r2SCAN predicts that substitutional Ca on the Ta site (Ca<sub>Ta</sub>) in B-Ta<sub>2</sub>O<sub>5</sub> has a number of unpaired electrons (q = -1) of 0.0, a number of unpaired electrons (q = -2) of 1 and a number of unpaired electrons (q = -3) of 0.0. r2SCAN+rVV10 gives P in an interstitial position (P<sub>i</sub>) in trigonal Te (remark: the spin is unsure; a lower state may be missing) a number of unpaired electrons (q = +3) of 0.0, a number of unpaired electrons (q = +1) of 0.0, a number of unpaired electrons (q = 0) of 1, a number of unpaired electrons (q = -1) of 0.0 and a local magnetic moment on the P atom in charge state 0, within its PAW sphere of 0.15 Bohr magnetons. r2SCAN predicts that substitutional Cu on the Ga site (Cu<sub>Ga</sub>) in α-Ga<sub>2</sub>O<sub>3</sub> in R-3c, rhombohedral (remark: the spin is unsure) has a number of unpaired electrons (q = +2) of 0.0, a number of unpaired electrons (q = +1) of 1, a number of unpaired electrons (q = 0) of 2, a number of unpaired electrons (q = -1) of 1, a number of unpaired electrons (q = -2) of 0.0 and a local magnetic moment on the Cu atom in charge state +1, within its PAW sphere of 0.48 Bohr magnetons. r2SCAN+rVV10 predicts that K in an interstitial position (K<sub>i</sub>) in alpha-MoO<sub>3</sub> in Pnma, orthorhombic (remark: a lower state may be missing) has a number of unpaired electrons (q = +1) of 0.0 and a number of unpaired electrons (q = 0) of 1. r2SCAN predicts that substitutional C on the W site (C<sub>W</sub>) in WO<sub>3</sub> in P2<sub>1</sub>/c, monoclinic (remark: the spin is unsure) has a number of unpaired electrons (q = +2) of 2, a number of unpaired electrons (q = -2) of 0.0 and a local magnetic moment on the C atom in charge state +2, within its PAW sphere of 0.00 Bohr magnetons. r2SCAN predicts that substitutional Cu (Cu<sub>C</sub>) in cubic diamond (C) (remark: the spin is unsure) has a number of unpaired electrons (q = +2) of 1, a number of unpaired electrons (q = 0) of 3, a number of unpaired electrons (q = -1) of 2, a number of unpaired electrons (q = -2) of 1, a local magnetic moment on the Cu atom in charge state +2, within its PAW sphere of 0.24 Bohr magnetons and a local magnetic moment on the Cu atom in charge state 0, within its PAW sphere of 0.82 Bohr magnetons. r2SCAN gives Se on Ge's site in zinc-blende GeSi in F-43m a number of unpaired electrons (q = +2) of 0.0, a number of unpaired electrons (q = +1) of 1, a number of unpaired electrons (q = 0) of 0.0 and a local magnetic moment on the Se atom in charge state +1, within its PAW sphere of 0.06 Bohr magnetons. r2SCAN predicts that Mo on Al's site in alpha-Al2O3 in R-3c (remark: the spin is unsure) has a number of unpaired electrons (q = +3) of 0.0, a number of unpaired electrons (q = +2) of 1, a number of unpaired electrons (q = +1) of 2, a number of unpaired electrons (q = 0) of 3, a number of unpaired electrons (q = -1) of 2 and a number of unpaired electrons (q = -2) of 1.